As2 K2 Si1 (space group Ibam), tin substituting for silicon, 1 in 10 by PET-MAD-S 1.6 (machine-learned potential) → substitution energy 0.40 eV
Ag3 Al1 Ga2 Se6 (space group I-4), germanium substituting for gallium (site 2 of 3), 1 in 4 by DFT-PBEsol → substitution energy 1.49 eV
K1 S2 Sc1 (space group R-3m), arsenic substituting for sulfur, 1 in 14 by MACE-MPA-0 (machine-learned potential) → substitution energy 2.45 eV
β1-Cu3Al (space group Fm-3m), hafnium substituting for aluminum, 1 in 8 by DFT-r2SCAN → substitution energy 1.14 eV
Al1 Ge1 Ta4 (space group I422), bismuth substituting for germanium, 1 in 4 by DFT-HSE06 → substitution energy 3.54 eV
Si3 W5 (space group C2/c), hafnium substituting for tungsten (15-fold site), 1 in 20 by DFT-r2SCAN → substitution energy -1.28 eV
alpha-Ta2C (space group P-3m1), Rh substituting for Ta, 1 in 18 by DFT-PBEsol → substitution energy 1.73 eV
TaIr (space group Pmma), Au substituting for Ir (site 1 of 2), 1 in 12 by DFT (LDA) (remark: doubtful: it includes the strain energy of another functional's geometry) → substitution energy 1.13 eV
Hf1 Pt1 S6 Sn1 (space group P3m1), germanium substituting for tin, 1 in 4 by rVV10 → substitution energy 0.66 eV
Ag2 Co1 Cu1 (space group Pmm2), zinc substituting for copper, 1 in 8 by SOGGA (remark: doubtful: it includes the strain energy of another functional's geometry) → substitution energy -0.29 eV
Al1 Ga1 In1 N3 (space group Cc), cadmium substituting for indium, 1 in 6 by DFT-PBEsol → substitution energy 2.31 eV
rock-salt SnSe (space group Fm-3m), Nb substituting for Sn, 1 in 16 by r2SCAN+rVV10 → substitution energy 0.71 eV
Ag2 Ge1 In2 O6 (space group C2/m), nitrogen substituting for oxygen (4-fold site), 1 in 18 by DFT-HSE06 (remark: doubtful: it includes the strain energy of another functional's geometry) → substitution energy 4.95 eV
Cu2 Mg1 Pd1 Sc4 (space group R-3m), nickel substituting for palladium, 1 in 4 by SevenNet-l3i5 (machine-learned potential) → substitution energy 0.76 eV
Ag1 In1 S5 Zn3 (space group P1), magnesium substituting for zinc (site 1 of 6), 1 in 12 by MACE-MPA-0 (machine-learned potential) → substitution energy -1.22 eV
Mg1 Ni1 P1 (space group P6_3/mmc), tellurium substituting for phosphorus, 1 in 8 by mBEEF → substitution energy 0.81 eV